Simulation summary

RPBE predicts that diffusion of the pair of substitutional C and a vacancy on Si sites along the (113) twin boundary in C54 TiSi2 (with a the shortest axis and c the longest) (remark: not checked against measurements; may depend on the cell's width) has a segregation energy from the same defect in bulk TiSi2 (negative if bound) of -2.34 eV.